bare (0001) face of Co, recoil ejection of Co from the surface, kick 50° from the outward normal at a random open azimuth to the Co atom, which has 9 Co-Co bonds to the surface and is outermost, 0.63 nm² cell at 0 K by r²SCAN molecular dynamics (remark: this method missed its lab check on differences between elements' cohesive energies; it probably has to squeeze past another atom; a weaker kick sends it skimming sideways, and might free it in the end) → threshold recoil energy E_th 8.29 eV, ratio of the threshold recoil energy T_th to the fixed-atom removal energy E_rem 1.39
amorphous form of In2O3, In atom (with a share of the trapped electrons; neighbours O at 2.12, 2.13 and 2.14 Å; nearest metal In at 2.88 Å; 1.76 Å from the defect) at an O vacancy (charge 0; the missing O was bonded to 3 In; nearest metals In at 1.8 Å, In at 2.0 Å, In at 2.6 Å, In at 3.5 Å and In at 3.8 Å) by r²SCAN ΔSCF (remark: not checked against measurements; a learned potential made the glass; the structure isn't a minimum in HSE06) → XPS chemical shift ΔE_b of the In 3d level relative to its mean in the defect-free film -0.17 eV
isolated Pt adatom on Rh(110) by DFT-PBEsol → nearest Rh neighbor distance in the transition-state geometry of the most favorable hop 2.44 Å, height h at the TS of the most favorable hop, above the top atom of the clean surface 1.28 Å, atoms-in-molecules (AIM) charge at the saddle point of the minimum-barrier hop -0.28 e, unsigned Hirshfeld spin moment of the adatom in the transition state for the easiest hop 0.00 μB
non-crystalline In–Ga–Zn oxide with [In]:[Ga]:[Zn] = 1:4:1, Ga atom (bonded to 4 O; 2.48 Å from the defect) at an O vacancy holding one H (charge +1; as H on metal; the missing O was bonded to 3 Ga; nearest metals Ga at 1.8 Å, Ga at 2.0 Å, Ga at 2.5 Å, Ga at 3.4 Å and In at 3.6 Å) by LAK on r²SCAN geometries (remark: such values missed their lab check; a learned potential made the glass) → ⁷¹Ga QCC (C_Q) 22.9 MHz
ordered Hf0.5Zr0.5O2 (space group Pc, monoclinic), point defect v_Hf, net spin 1 μB at charge -1 and 0 μB at charge -2 by DFT-r2SCAN (remark: such energies were too low in their lab check) → vertical photoluminescence energy for electron capture at charge -1 1.92 eV, vertical photoionization energy for electron emission from charge state -2 4.35 eV
transition state of the gas-phase reaction Hf(MeCp)2(CH3)2 + Si(OH)(NH2)3 → Hf(OSi(NH2)3)(MeCp)2(CH3) + CH4, singlet path; second reactant: a molecular model of a silanol on nitride; surface modeled: silicon nitride by ωB97X-D3(BJ) → magnitude of ν_imag 552 cm⁻¹, r_Hf–H (extra reactant–reactant bond) 2.19 Å, order of the additional hafnium-hydrogen bond between the two reacting species from Mayer analysis 0.16, Hirshfeld charge of the first reactant fragment 0.01 e
hydroxylated m-HfO2(001) at a bridging OH coverage of 7.6 nm⁻², Cl atom (bonded to Si; one of 2 alike) of intact adsorbed SiCl4, coverage 0.95 per nm² by HSE06 ΔSCF on r²SCAN+rVV10 geometries (remark: not checked against measurements) → chemical shift ΔE_b of the chlorine 2p3/2 binding energy relative to chlorine bonded to silicon in SiCl4 vapour -1.76 eV
Se-doped InN (P63mc, 6.25% of N sites substituted, 2.0×10²¹ cm⁻³), periodic array of neutral dopants, at the undoped r2SCAN lattice, no spin-orbit coupling by HSE06 on r²SCAN geometries (remark: not checked against measurements) → rms electron–defect scattering matrix element of the dopant multiplied by supercell volume Ω, for q = 0.55 Å⁻¹ at 1.44 eV from the conduction band edge 50 eV Å³
heavily doped ZnSe (F-43m) with 3.12% substitution of Se by Cl ([Cl] = 6.9×10²⁰ cm⁻³), periodic array of neutral dopants, at the undoped r2SCAN lattice, no spin-orbit coupling by DFT-r2SCAN (remark: the same calculation in HSE06 missed its lab check; the sampled k-points may miss some valleys) → optical band gap widening (undoped host, same electron concentration, jellium background) 1.274 eV, conductivity effective mass of the undoped host with an equal electron concentration in jellium 0.390 m_e, unscreened ħω_p (undoped host, same electron count, jellium background) 1.56 eV
Ge(110), with one H on each top Ge atom, after adsorbing 8.8 H per nm², removal of one surface atom as GeH4(g), 1.36 nm² cell by r²SCAN+rVV10 (remark: not checked against measurements; a rebuilt layer, which a real surface needn't reach; an upper bound) → E_removal (easiest site found, any ligands from the surface) 1.36 eV
cubic trinickel silicide (Ni3Si) (space group Pm-3m, cubic), osmium diffusing by the vacancy mechanism, on Ni's site, paired with a vacancy of Ni by optB86b-vdW on r²SCAN geometries (remark: not checked against measurements) → E_b(solute–vacancy), with E_b > 0 for attraction 0.19 eV
α-quartz silica (space group P3221, trigonal), v_Si-Zr_Si, net spin 0 μB at charge -2 and 1 μB at charge -3, in a metastable form at charge -2 by DD-r²SCAN (remark: it has rearranged away from the named sites; the same atoms are lower as another defect; a lower electronic state was found; one charge is never the lowest (negative U); an unsure charge correction; such values missed their lab check) → vertical photoionization energy for electron emission from charge state -3 8.32 eV, vertical emission energy for radiative hole capture at charge state -3 2.26 eV
lone lead adatom on suspended monolayer 1H-MoS2 with one oxygen dopant replacing an S atom of the upper face by RPBE on r²SCAN+rVV10 geometries (remark: the same calculation in r2SCAN+rVV10 missed its lab check) → adsorption energy at the most stable site, relative to the isolated atom (positive = bound) 0.58 eV, saddle-point energy for passing through, measured from the free-atom limit 6.86 eV, energy of the lowest-energy site referenced to the adatom on the pristine sheet 0.01 eV, energy difference between the penetration transition state and an adatom on the pristine sheet, positive if the transition state is higher 7.45 eV
oxygen vacancy near the interface between Al2O3 and In-terminated InP(001), 0.1 Å into the amorphous Al2O3 from interface 1, the upper cation-terminated (001) face of InP against Al2O3 by TASK (remark: one site in one model; includes a wider rearrangement of the stack; the same calculation in HSE06 missed its lab check) → thermodynamic charge-state transition energy (0/-1) from the valence band top of InP 1.62 eV
gas-phase dissociation CoCp(PMe3) → Co(PMe3) + Cp by PBE0-D3(BJ)//ωB97X-D3(BJ) (remark: not checked against measurements; a ground state's spin is unsure) → BDE(0 K) 3.91 eV
3C-SiC (space group F-43m), Ni on Si's site, 3C polytype, charge +1, spin 1/2, about C3v symmetry, nucleus: C with 4 Si at 1.89 Å, 4.78 Å from the atom with the most spin, mean of 3 alike by DFT-HSE06 → ¹³C hyperfine A-tensor eigenvalue closest to zero 3.76 MHz, middle principal component of the carbon-13 HFC tensor (ordered by magnitude) 4.10 MHz, A(¹³C) principal value (largest in magnitude) 5.90 MHz, part of the ¹³C hyperfine constant a_iso due to core-electron spin polarization -0.36 MHz